Computed values

1. reaction MoCp(CO)2(NO)* → MoCp(CO)2* + NO* on Mo(110) precovered with 1.7 (Cp) per nm², lateral cell area: 1.75 nm²: harmonic transition-state theory on r²SCAN+rVV10//rev-vdW-DF2 (remark: the same calculation in rev-vdW-DF2 missed its lab check on clean surfaces' barriers; the barrier may be too high, as the path starts above the reactants' lowest state; may be too fast, as any rise to the separated fragments isn't counted) log10 of the reactive sticking coefficient at 300 °C, neglecting site blocking by the layer 0.0
2. reaction Ru(EtCp)(dmpd)* → Ru(CH3C(CH)CHC(CH2)CH3)(EtCp)* + H* on Ru(0001) precovered with 1.3 (EtCp) per nm², 1.59 nm² cell, dmpd: 2,4-dimethylpentadienyl: harmonic transition-state theory on rev-vdW-DF2 (remark: this method missed its lab check on clean surfaces' barriers; the barrier may be too high, as the path starts above the reactants' lowest state; any barrier to entering the layer is left out; may be too fast, as any rise to the separated fragments isn't counted) log10 of the reactive sticking coefficient at 300 °C, neglecting site blocking by the layer -0.1